Simulation summary

Compound	Symmetry	Functional	Spin splitting at the top of the valence band with the r2SCAN meta-GGA [meV]	Rashba spin-orbit coupling strength at the top of the valence band in r2SCAN [eV Å]	r²SCAN spin-splitting energy ΔE at the CBM [meV]	Rashba parameter at the conduction band minimum (r2SCAN) [eV Å]	ΔE<sub>valley</sub> (VBM, r2SCAN) [meV]
monoclinic Ag1 F1 Hg4 O4	C2/c, no. 15	r2SCAN with spin-orbit coupling	0.000	0.00	0.000	0.00	0.000